Simulation summary

[PBE] ordered LuInAl0.5Ga0.5N3 (Pm, no. 6): mean distance from the Lu site to its 6 nearest neighbours = 2.316 Å
[PBEsol] LuIn2AlO6 (lutetium indium aluminum oxide) (R3, no. 146) (remark: doubtful): mean distance from the Lu site to its 6 nearest neighbours = 2.223 Å
[PBEsol] LaSc2LuO6 (lanthanum scandium lutetium oxide) (R3, no. 146) (remark: doubtful): mean distance from the Lu site to its 6 nearest neighbours = 2.246 Å
[PBE] LuGaO3 (C2/m): mean distance from the Lu site to its 6 nearest neighbours = 2.223 Å
[PBE] beta-Lu2Si2O7: mean distance from the Lu site to its 6 nearest neighbours = 2.224 Å